compound & case & method & remark & E_B(Ru 3d5/2) (E_F = 0, calibrated to one experimental line) [eV] & XPS chemical shift of Ru 3d5/2 from the substrate component [eV] \\
\hline
bare (0001)-oriented ruthenium surface & surface Ru atom (bonded to 9 Ru, and to Cl and Al of the adsorbate; level with the adsorbate-free surface's top heavy atom; one of 2 alike) beside intact adsorbed AlCl3, adsorbed at a surface density of 0.99 × 10¹⁴ per cm² & RPBE ΔSCF on r²SCAN+rVV10 geometries & its lab check passed, but had no case like this; at best metastable, as a reacted form is lower & 279.79 & -0.21 \\